Simulation summary

Calculations on the reaction Co(tmeda)(C2H5)Cl* + H* → Co(tmeda)Cl* + C2H6* on Al/Co-terminated CoAl(110) (tmeda: tetramethylethylenediamine) with RPBE//rev-vdW-DF2 (remark: the program warned about an electronic state) yield an E<sub>a</sub> relative to separately adsorbed reactants of 1.14 eV.

Calculations on the elementary step Rh(CH<sub>2</sub>CHCH<sub>2</sub>)(CO)<sub>2</sub>* + O* → Rh(CH<sub>2</sub>CHCH)(CO)<sub>2</sub>* + OH* on Rh(111) with optB88-vdW//rev-vdW-DF2 (remark: the same calculation in rev-vdW-DF2 missed its lab check) yield an E<sub>a</sub> relative to separately adsorbed reactants of 1.57 eV.

Calculations on the reaction Cu(dmap)2* + H* → Cu(dmap)* + Hdmap* on Al-terminated θ-CuAl2(001) (Hdmap: 1-dimethylamino-2-propanol, dmap: 1-dimethylamino-2-propoxide) with rev-vdW-DF2 (remark: this method missed its lab check; an earlier saddle may be higher) yield an E<sub>a</sub> relative to separately adsorbed reactants of 1.23 eV.

With r²SCAN+rVV10//rev-vdW-DF2, we obtain for the reaction TiCl4* + Si* → TiCl3* + SiCl* on Si-terminated C49-TiSi2(021) (axes a < c < b) (remark: the same calculation in rev-vdW-DF2 missed its lab check; the barrier may be too low, as DFT didn't follow the whole path; DFT didn't follow the whole path) an E<sub>a</sub> relative to separately adsorbed reactants of 0.34 eV.

Calculations on the elementary step Al(C2H5)2* + TiI4* → Al(C2H5)2I* + TiI3* on Al-terminated Al3Ti(110) with optB88-vdW//rev-vdW-DF2 (remark: the same calculation in rev-vdW-DF2 missed its lab check; the saddle is only one stage's, and another may be higher; DFT didn't follow the whole path) yield an E<sub>a</sub> relative to separately adsorbed reactants of 0.19 eV.

Calculations on the elementary step MoO<sub>2</sub>Br<sub>2</sub>* + B* → MoO<sub>2</sub>Br* + BBr* on Mo(110) with optB88-vdW//rev-vdW-DF2 (remark: the same calculation in rev-vdW-DF2 missed its lab check) yield an E<sub>a</sub> relative to separately adsorbed reactants of 1.03 eV.

Calculations on the reaction Ir(MeCp)* + H* → Ir* + MeCpH* on Ir(211) (MeCpH: 1-methylcyclopentadiene) with rev-vdW-DF2 (remark: this method missed its lab check; the saddle is only one stage's, and another may be higher; the barrier may be too low, as DFT didn't follow the whole path; DFT didn't follow the whole path) yield an E<sub>a</sub> relative to separately adsorbed reactants of 1.56 eV.

With RPBE//rev-vdW-DF2, we obtain for the elementary step CHCHCO* + O* → CCHCO* + OH* on Ru(0001) an E<sub>a</sub> relative to separately adsorbed reactants of 1.54 eV.

With r²SCAN+rVV10//rev-vdW-DF2, we obtain for the elementary step CH<sub>3</sub>CO* + O* → CH<sub>2</sub>CO* + OH* on W(110) (remark: the same calculation in rev-vdW-DF2 missed its lab check) an E<sub>a</sub> relative to separately adsorbed reactants of 1.53 eV.

With rev-vdW-DF2, we obtain for Ir(C<sub>2</sub>H<sub>5</sub>)F<sub>5</sub>* + H* → IrF<sub>5</sub>* + C<sub>2</sub>H<sub>6</sub>* on IrAl(110) (Al/Ir termination) (remark: this method missed its lab check; only an estimate, as no saddle converged) an E<sub>a</sub> relative to separately adsorbed reactants of 1.09 eV.

With rev-vdW-DF2, we obtain for the elementary step CHC(O)CH<sub>2</sub>O* + O* → CHC(O)CHO* + OH* on Cu(111) (remark: this method missed its lab check) an E<sub>a</sub> relative to separately adsorbed reactants of 1.17 eV.

Calculations on the step CpTiCl3 + AlH(CH<sub>3</sub>)<sub>2</sub> -> CpTiCl2 + AlH(CH<sub>3</sub>)<sub>2</sub>Cl (all species adsorbed) on Al-terminated gamma-TiAl(110) with r²SCAN+rVV10//rev-vdW-DF2 (remark: the same calculation in rev-vdW-DF2 missed its lab check; the energy of spin polarization is rev-vdW-DF2's; DFT didn't follow the whole path; the slab's lower magnetic state isn't used) yield an E<sub>a</sub> relative to separately adsorbed reactants of 0.39 eV.

With r²SCAN+rVV10//rev-vdW-DF2, we obtain for the reaction Ni(EtCp)* + H* → Ni* + EtCpH* on Ni(111) (EtCpH: 1-ethylcyclopentadiene) (remark: the same calculation in rev-vdW-DF2 missed its lab check; only an estimate, as no saddle converged) an E<sub>a</sub> relative to separately adsorbed reactants of 1.47 eV.

Calculations on the elementary step AlCl3* + NiCl2* → AlCl4* + NiCl* on Al/Ni-terminated NiAl(110) with rev-vdW-DF2 (remark: this method missed its lab check; only an estimate, as no saddle converged; further bonds break past the saddle; the top lies below the separated reactants or products) yield an E<sub>a</sub> relative to separately adsorbed reactants of 0.30 eV.

Calculations on the elementary step WF<sub>6</sub>* + SiH<sub>3</sub>* → WF<sub>5</sub>* + SiH<sub>3</sub>F* on Si-terminated tetragonal WSi<sub>2</sub>(112) with RPBE//rev-vdW-DF2 (remark: only an estimate, as no saddle converged) yield an E<sub>a</sub> relative to separately adsorbed reactants of 0.69 eV.

With rev-vdW-DF2, we obtain for the elementary step MoOCl<sub>4</sub>* + SiI<sub>3</sub>* → MoOCl<sub>3</sub>* + SiClI<sub>3</sub>* on Si-terminated tetragonal MoSi<sub>2</sub>(112) (remark: this method missed its lab check; the surface itself rearranges; a much lower path may exist) an E<sub>a</sub> relative to separately adsorbed reactants of 1.59 eV.

With RPBE//rev-vdW-DF2, we obtain for the elementary step Nb(CH<sub>3</sub>O)* + H* → Nb* + CH<sub>3</sub>OH* on NbSi<sub>2</sub>(10-12) with Si termination (remark: a much lower path may exist) an E<sub>a</sub> relative to separately adsorbed reactants of 2.65 eV.

Calculations on the surface reaction AlCl(ads) + H(ads) → Al(ads) + HCl(ads) on Al-terminated Al<sub>3</sub>Ta(110) with optB88-vdW//rev-vdW-DF2 (remark: the same calculation in rev-vdW-DF2 missed its lab check; probably too high; only an estimate, as no saddle converged) yield an E<sub>a</sub> relative to separately adsorbed reactants of 1.18 eV.

Calculations on the elementary step CH<sub>3</sub>CH(CH<sub>2</sub>)NC(CH<sub>3</sub>)NCH(CH<sub>3</sub>)CH<sub>3</sub>* + O* → CH<sub>3</sub>CH(CH)NC(CH<sub>3</sub>)NCH(CH<sub>3</sub>)CH<sub>3</sub>* + OH* on Co(0001) with r²SCAN+rVV10//rev-vdW-DF2 (remark: the same calculation in rev-vdW-DF2 missed its lab check; its magnetic state may differ from rev-vdW-DF2's) yield an E<sub>a</sub> relative to separately adsorbed reactants of 1.03 eV.

With RPBE//rev-vdW-DF2, we obtain for the elementary step ScI3* + AlCl2* → AlCl2I* + ScI2* on Al/Sc-terminated Al3Sc(111) (remark: the barrier may be too low, as DFT didn't follow the whole path; a lower minimum lies just before the saddle; the top lies below the separated reactants or products) an E<sub>a</sub> relative to separately adsorbed reactants of 0.66 eV.

Calculations on H<sub>2</sub>O* + I* → HI* + OH* on CoSi(100) (Co/Si termination) with r²SCAN+rVV10//rev-vdW-DF2 (remark: the same calculation in rev-vdW-DF2 missed its lab check; the slab's lower magnetic state isn't used) yield an E<sub>a</sub> relative to separately adsorbed reactants of 0.77 eV.

With RPBE//rev-vdW-DF2, we obtain for the reaction NH* + O* → OH* + N* on Si-terminated CoSi2(111) precovered with 5.4 SiCl per nm² (supercell area of 1.12 nm²) (remark: a lower minimum lies just before the saddle; only an estimate, as no saddle converged; the top lies below the separated reactants or products) an E<sub>a</sub> relative to separately adsorbed reactants of 0.38 eV.

Calculations on the reaction PtCl2(CO)2* + H* → PtCl(CO)2* + HCl* on Si-terminated PtSi(011) (axes b < a < c) with rev-vdW-DF2 (remark: this method missed its lab check; a pose with a barely broken bond is lower; further bonds break past the saddle) yield an E<sub>a</sub> relative to separately adsorbed reactants of 0.86 eV.

Calculations on the Langmuir–Hinshelwood step SiI* + H* → HI* + Si* on Ni/Si-terminated NiSi(111) with RPBE//rev-vdW-DF2 yield an E<sub>a</sub> relative to separately adsorbed reactants of 1.70 eV.